Computed values

[r2SCAN ΔSCF] monoclinic HfO2 (P21/c), La on Hf's site next to S on O's site, charge +1, on the O site with 3 Hf at 2.04 to 2.14 Å, atom: S with 1 O at 1.72 Å, 4 Hf at 2.52 to 3.31 Å and 1 La at 3.23 Å, part of the defect (remark: such values missed their lab check, which had only other elements): core-level S 2p binding-energy shift (relative to S on O's site at charge 0) = 2.99 eV, initial-state part of the S 2p shift (relative to S on O's site at charge 0) = 2.96 eV, final-state (screening) part of the S 2p shift (relative to S on O's site at charge 0) = 0.03 eV
[PBEsol ΔSCF on r2SCAN geometries] 2H-MoS2 (P63/mmc), F on S's site next to Ti on Mo's site, 2H polytype, at the measured lattice, charge -1, atom: S with 1 Ti at 2.39 Å and 2 Mo at 2.41 to 2.42 Å, 2.4 Å from the defect (remark: such values missed their lab check, which had only other elements): core-level S 2p binding-energy shift (relative to the perfect crystal) = -0.88 eV
[PBEsol ΔSCF on r2SCAN geometries] GaN (gallium(III) nitride), Be_Ga–S_N pair, charge 0, atom: S with 1 Be at 2.14 Å and 3 Ga at 2.24 to 2.25 Å, part of the defect (remark: such values missed their lab check, which had only other elements): core-level S 2p binding-energy shift (relative to S on N's site at charge +1) = -0.70 eV
[HSE06 ΔSCF on r2SCAN geometries] zinc-blende ZnS (#216), Va_S–Va_S pair, charge -2, atom: S with 4 Zn at 2.30 to 2.86 Å, 3.6 Å from the defect (remark: such values missed their lab check, which had only other elements): core-level S 2p binding-energy shift (relative to the perfect crystal) = -1.11 eV
[HSE06 ΔSCF on r2SCAN geometries] beta-gallia (#12), S_O–Zn_Ga pair, charge -1, on the O site with 3 Ga at 1.84 to 1.94 Å and the Ga site with 4 O at 1.84 to 1.87 Å, atom: S with 1 Zn at 2.21 Å, 2 Ga at 2.25 Å and 4 O at 2.85 to 2.86 Å, part of the defect (remark: such values missed their lab check, which had only other elements): core-level S 2p binding-energy shift (relative to S on O's site at charge 0) = -0.78 eV